Computed values

Task: estimate the r2SCAN ΔSCF on r2SCAN+rVV10 geometries result for a Sn atom (in C5H15N2O3Sn; bonded to O and 2 N, and to O of the surface) of the adsorbed product of the step O-SnMe(NMe2)2* + O3 → O-Sn(NMe2)2(OOOMe)* (earlier: SnMe(NMe2)3 binds at O-H and loses NMe2 as HNMe2) on α-cristobalite SiO2(101) with 4.9 single silanols per nm² (coverage 0.61 per nm²) (remark: not checked against measurements; the product may have lower forms).
Answer: core-level Sn 3d5/2 binding-energy shift (relative to Sn bonded to 3 N and C in gaseous SnMe(NMe2)3) 1.55 eV, initial-state part of the Sn 3d5/2 shift (relative to Sn bonded to 3 N and C in gaseous SnMe(NMe2)3) 2.03 eV and final-state (screening) part of the Sn 3d5/2 shift (relative to Sn bonded to 3 N and C in gaseous SnMe(NMe2)3) -0.48 eV

Task: estimate the HSE06 ΔSCF on r2SCAN+rVV10 geometries result for a Sn atom (in C2H7O3Sn; bonded to 3 O, and to 2 O of the surface) of the adsorbed product of the step O-Sn(OMe)3* + H2O → O-Sn(OH)(OMe)2* + MeOH (earlier: Sn(OMe)4 monomer binds at O-H and loses OMe as MeOH) on (0001) face of wurtzite-structure ZnO after hydroxylation, carrying 5.6 OH bridges per nm² (θ = 0.92 nm⁻²) (remark: not checked against measurements; the slab has an unscreened polarization field; the product may have lower forms).
Answer: core-level Sn 3d5/2 binding-energy shift (relative to Sn bonded to 4 O in gaseous Sn(OMe)4) -3.11 eV